Calculated properties

r2SCAN gives B2 PtAl (Pm-3m) a density of states within about 0.2 eV of the Fermi level of 0.309 states/eV per atom and a mean Fermi velocity of 10.71 10⁵ m/s. LDA predicts that FeB-type TiSi (Pnma, #62) ((100) biaxial strain, ε = +3%) has a density of states within about 0.2 eV of the Fermi level of 0.315 states/eV per atom, an energy relative to the unstrained cell of 23.39 meV/atom and a mean in-plane stress, positive in tension of 8.456 GPa. PBEsol predicts that Pt (Fm-3m) has a density of states within about 0.2 eV of the Fermi level of 1.780 states/eV per atom and a mean Fermi velocity of 4.323 10⁵ m/s. vdW-DF-cx predicts that layered perovskite Sr2VO4 has a density of states within about 0.2 eV of the Fermi level of 0.319 states/eV per atom, a spin polarisation near the Fermi level of 83.10 % and a largest spin moment on one atom of 0.744 μB. PBEsol predicts that Bi1 Se1 (Fm-3m, #225) has a density of states within about 0.2 eV of the Fermi level of 0.713 states/eV per atom and a mean Fermi velocity of 9.902 10⁵ m/s. r2SCAN gives ordered Sn0.5Ge0.5 (Pmma, #51) (shear strain of +2.25% between the [100] and [010] directions) (remark: doubtful) a density of states within about 0.2 eV of the Fermi level of 0.061 states/eV per atom. LDA gives Co3 Fe5 Pt2 (P4/mmm, #123) ((001) plane strained biaxially by -3%, remaining dimensions unchanged) a density of states within about 0.2 eV of the Fermi level of 1.038 states/eV per atom, a spin polarisation near the Fermi level of -35.54 % and a largest spin moment on one atom of 2.593 μB. PBEsol gives Hf1 O4 W1 (I-4m2, #119) a density of states within about 0.2 eV of the Fermi level of 0.433 states/eV per atom. r2SCAN predicts that Nb2S3Se (P3m1) (+2% biaxial strain in the (0001) plane) has a density of states within about 0.2 eV of the Fermi level of 0.890 states/eV per atom. PBE gives Rh3 Se2 Si2 (R-3m, #166) a density of states within about 0.2 eV of the Fermi level of 0.410 states/eV per atom. rSCAN gives Pd5 Sc1 (F-43m, #216) a density of states within about 0.2 eV of the Fermi level of 0.781 states/eV per atom. PBEsol gives Co2Ru3Al5 (Cmmm) a density of states within about 0.2 eV of the Fermi level of 0.653 states/eV per atom.